Calculations on tetragonal Li4AsH (space group I41/a) (-1.5% uniaxial strain along [001]) with PET-MAD-S 1.6+D3(BJ) (machine-learned potential) yield an energy relative to the unstrained cell of 0.726 meV/atom and a uniaxial stress, positive in tension of -1.036 GPa.

Calculations on MgZnO2 (space group P3m1) (-1.5% biaxial strain in the (0001) plane) with PET-MAD-S 1.6 (machine-learned potential) yield an energy relative to the unstrained cell of 4.142 meV/atom and a mean in-plane stress, positive in tension of -3.911 GPa.